First-principles data

SnWMo2O8 (Cm), temperature: 300, carriers: electrons, doping: 19 by r2SCAN → ratio of the best axis's peak power factor with electrons at 300 K by AMSET to the worst axis's at that doping 9.7, peak figure of merit with electrons at 300 K for an assumed lattice 0.27, electrons' deformation potential 0.9 eV, electronic permittivity, as AMSET was given it 7.0, static permittivity, as AMSET was given it 14.7, polar phonon's effective energy 59 meV
TaVO5 (P4/n) by r2SCAN+U → density 5.70 g/cm³, energy above competing phases 25 meV/atom